DFT results

formula; symmetry; system; theory; result
Pd3Cu2In; Cmmm; -; hybrid DFT (HSE06); theoretical electronic band gap 0.00 eV
Ge3Si2C(11-20); P3m1; 9.3 Å thick; DFT (PBEsol); "average nearest-neighbor distance 2.177 angstrom; height difference between the highest and lowest nuclei in the film 8.645 angstrom; smallest interatomic separation 1.891 angstrom"
Ba3SrBi2S; Immm; -; DFT (LDA); electron effective mass 0.20 m_e
TaSn2S2Se4; C2/m; nanosheet, 2-layer; SG4; near-Fermi-level density of states (DOS, window half-width ≈ 0.2 eV) 0.194 states/eV per atom